[PBEsol] MnCaF6 (#12), (010) surface, film 14.3 angstroms in thickness: E_vac − E_VBM = 7.15 eV
[r2SCAN] AlGa3N3As (#8), neutral F_i, supercell of 32 atoms: maximum displacement of a host atom from its unrelaxed position = 0.241 Å
[BEEF-vdW] AlCuPt2 (#123), neutral Al_Pt, 32-atom supercell, referenced to the pure elements (remark: doubtful: it includes the strain energy of another functional's geometry): energy of formation = 0.72 eV
[HSE12s] YFBr2 (#194), free-standing 2D crystal, 1 ML: theoretical energy band gap = 5.32 eV
[r2SCAN] CuScSrTe3 (#11): a-axis lattice constant = 8.848 Å, unit-cell parameter b = 4.251 Å, c lattice constant = 9.592 Å
[PBEsol] Sn3Pd12Pt (#123), neutral V_Pd (site 3 of 5), 32-atom supercell, referenced to the pure elements: energy of formation = 1.24 eV
[vdW-DF3-opt1] ZnPd4Sr2P3 (#115), Cu_Pd (site 1 of 3), 1-in-16 replacement: substitution energy E_sub = 0.55 eV
[PBEsol] SnMn2Sr2O8 (#12): polycrystalline shear modulus in the Voigt-Reuss-Hill approximation = 47.82 GPa, aggregate Young's modulus Y (VRH) = 127.4 GPa, largest on-site spin moment = 2.501 μ_B, ν (Hill average) = 0.332, polycrystalline longitudinal sound velocity = 6.069 km s⁻¹, vt (polycrystal) = 3.044 km s⁻¹